First-principles data

WTe9O30 (space group R-3), temperature: 300 by HSE06 hybrid DFT → highest principal lattice thermal conductivity at 300 K from the Peierls–Boltzmann equation with the HSE06 hybrid functional 43.20 W m-1 K-1, HSE06-BTE average κ_lat at 300 K with no isotope scattering 34.82 W m-1 K-1, fractional four-phonon scattering rate Γ_4/Γ_tot of heat-carrying phonons at 300 K from the HSE06 Boltzmann transport equation (BTE) 2.0 %, HSE06 BTE mean free path Λ_50 at 50% thermal conductivity accumulation at 300 K 99.5 nm, lattice thermal conductivity along the a axis at 300 K from the Boltzmann transport equation with HSE06 29.51 W m-1 K-1, lattice thermal conductivity along the b axis at 300 K from the Boltzmann transport equation with HSE06 29.51 W m-1 K-1